Computed values

Q: What does DFT-r2SCAN give for Mn substituting for Ru at the Σ5 (310)[001] symmetric tilt grain boundary in CsCl-type RuAl (substituting on the most compressed Ru site, one solute atom per 0.84 nm²) (remark: not checked against measurements)?
A: The segregation energy from a substitutional site in bulk RuAl (negative if bound) is 0.70 eV.